Crystal; Case; Theory; Remark; Harmonic wavenumber [cm-1]
OH-terminated amorphous SiO2 (4.1 OH nm⁻²); "band of the O-H stretch of hydrogen-bonded OH bonded to Si (the higher in wavenumber of 2 such; one mode per cell) at the reacting site after the step O-H* + Si(nPr)(OMe)3 → O-Si(OMe)3* + C3H8, 1.5 nm² cell"; rev-vdW-DF2; "such values missed their lab check in r2SCAN+rVV10; one small patch, and a learned potential made the glass; the product may have lower forms"; 3324